indium gallium zinc oxide [P2/m, no. 10], Hf_In–Vac_Ga center, with its cations ordered, on the In site with 6 O neighbours at a mean 2.19 Å, net spin 2 μB at charge 0 and 1 μB at charge -1 by HISS (remark: one charge is never the lowest (negative U)) => mass-weighted atomic displacement between the relaxed 0 and -1 charge states 3.71 amu^½ Å, maximum ionic displacement between the 0 and -1 charge states 0.26 angstrom
interstitial gallium near the interface between amorphous Al₂O₃ and the underlying amorphous InGaZn₄O₇, 0.2 Å into the amorphous Al2O3 from interface 1, bonded to 4 O at charge +3, bonded to 3 O + 2 Zn at charge +1 by HSE06 hybrid DFT (remark: one site in one model; one charge is only metastable; includes a wider rearrangement of the stack; the defect moves or rebonds away from this site; not converged with the cell's size; its depth differs with its charge; this method missed its lab check; includes rebonding) => ΔQ between the relaxed geometries of charge states +3 and +1 27.5 amu^½ Å
cubic yttrium(III) oxide [Ia3̄, no. 206], point defect Sn_Y, on the Y site with 6 O neighbours at a mean 2.28 Å, net spin 1 μB at charge 0 and 0 μB at charge -1 by HISS (remark: one charge is never the lowest (negative U)) => mass-weighted atomic displacement between the relaxed 0 and -1 charge states 2.74 amu^½ Å, maximum ionic displacement between the 0 and -1 charge states 0.29 angstrom
ordered Hf₀.₅Zr₀.₅O₂ [Pc, no. 7], point defect C_O, on the O site with 1 Hf + 2 Zr neighbours at a mean 2.11 Å, net spin 0 μB at charge 0 and 1 μB at charge -1, in a metastable form at charge -1 by HISS (remark: one charge is never the lowest (negative U)) => mass-weighted atomic displacement between the relaxed 0 and -1 charge states 5.53 amu^½ Å, maximum ionic displacement between the 0 and -1 charge states 0.68 angstrom